First-principles data

| compound | symmetry | functional | remark | result |
|---|---|---|---|---|
| GdSiBO5 | P31 | Boltzmann equation in r2SCAN | without scattering by spins | max/min LTC anisotropy at 300 K (DFT-r2SCAN + BTE) 1.64; lattice thermal conductivity along the least conductive direction at 300 K (BTE, r2SCAN) 3.13 W/mK; avg. lattice thermal conductivity (LTC) at 300 K with the r2SCAN meta-GGA 3.8 W/mK |
| intermetallic Na<sub>4</sub>CaBi<sub>2</sub> | R-3m | HSE06+D3 | - | theoretical energy band gap 0.59 eV |